PBEsol gives WRuO<sub>4</sub> (Cmmm) a formation energy of -1.6 eV per atom.
PBE gives a N atom occupying a C lattice site (site 1 of 2) in HfMoC (P31m) (1 of 9 replaced) a density of states within about 0.4 eV of the Fermi level of 0.487 states/eV per atom.
PBE+D3(BJ) predicts that the cubic GaAs(110) surface (film thickness 10.1 Å) has an electron affinity of 4.1 eV. Measurements on the (110) surface of GaAs (F-43m) find an electron affinity of 4.07 eV (single crystal, (110) face, photoelectric threshold minus gap).
LDA predicts that the double perovskite MgLa<sub>2</sub>TiO<sub>6</sub>(010) surface (film thickness 8.5 Å) (remark: doubtful: it includes the strain energy of another functional's geometry) has a surface energy of 1.4 J/m².